DFT-r2SCAN gives a neutral In vacancy in Ir3InB in Pm-3m (40-atom cell) a density of states within about 0.4 eV of the Fermi level of 0.414 states/eV per atom.